We ran HSE06 on a (010) slab of Nb₂WTiO₈ (space group Cmmm) (thickness t = 10.3 Å) and found that its WF is 4.0 eV.

When a neutral W vacancy (next to 8 W) in TiTa2W5 (space group I4/mmm) (32-atom cell, from the pure elements) is calculated with r²SCAN, the formation enthalpy is 5.2 eV.

We ran r2SCAN+rVV10 on a neutral lithium interstitial in double perovskite Ba₂MoNiO₆ (40-atom simulation cell, with respect to the elemental phases) (remark: not the ground state) and found that its formation enthalpy is 1.0 eV.

When antimony replacing selenium in SrSeO₃ (space group Pnma) (25% Sb substitution) is calculated with r²SCAN (remark: doubtful), the net magnetic moment of the simulation cell (spin only) is 0.200 μB and the maximum atom-resolved spin moment is 0.039 μB.